Calculated properties

crystal & symmetry & case & theory & result \\
\hline
monoclinic GaTe & - & mercury dopant on a gallium site (site 1 of 3), doped with 16.7% mercury & r²SCAN+D3(BJ) & lattice constant a 17.57 Å; lattice constant b 4.098 Å; lattice constant c 10.64 Å; mean distance from the doped site to its 4 nearest neighbours 2.801 Å; change in volume per atom 0.832 % \\
IrGe₄ & P3₁21 & gold dopant on an iridium site, 1/6 substitution & PBEsol & substitution energy 1.52 eV \\
In₆AlP₅Sb₂ & R3m & sulfur dopant on a phosphorus site (site 2 of 5), doped with 5% sulfur & LDA & calculated gap between filled and empty levels 0.000 eV \\
Cu2InFeSe4 & I-42m & (100) surface, 14.1 Å film & HSE06 & calculated band gap 0.00 eV \\